Formula & Symmetry & System & Method & Work function [eV] & measured \\
\hline
Ta & Im-3m & (110) surface, 16.4 Å film & PW91 & 4.76 & work function = 4.74 eV (single crystal, (110) face, recommended from several methods) \\
AuAg3 & P63/mmc & (0001) surface, 9.4 Å film & GGA-PBEsol & 4.61 & - \\